First-principles data

With rev-vdW-DF2, we obtain for *Mo(NH2)Br → *MoBr + *NH2 on β-Mo2N(001) (Mo/N-terminated) (remark: the program warned about an electronic state) a d_TS(Mo-N), breaking bond of 2.84 Å, a transition-state imaginary-mode wavenumber with immobile slab atoms, sign dropped of 168 cm^-1, a net Bader charge of the adsorbate at the transition state of -0.69 e and a zero-point energy correction to the forward activation energy of -0.03 eV.

With rev-vdW-DF2, we obtain for the reaction MoCpN* → Mo(Cp)* + N* on Mo(111) a d_TS(Mo-N), breaking bond of 2.82 Å, a transition-state imaginary-mode wavenumber with immobile slab atoms, sign dropped of 216 cm^-1, a net Bader charge of the adsorbate at the transition state of -1.07 e and a zero-point energy correction to the forward activation energy of -0.03 eV.

Calculations on the reaction Mo((CH3)3CN)2(N(CH3)2)* → Mo((CH3)3CN)(N(CH3)2)* + (CH3)3CN* on Si-terminated tetragonal MoSi2(112) with rev-vdW-DF2 (remark: a lower path, on which other bonds change too, may exist) yield a d_TS(Mo-N), breaking bond of 3.22 Å, a transition-state imaginary-mode wavenumber with immobile slab atoms, sign dropped of 44 cm^-1, a net Bader charge of the adsorbate at the transition state of -1.30 e and a zero-point energy correction to the forward activation energy of -0.06 eV.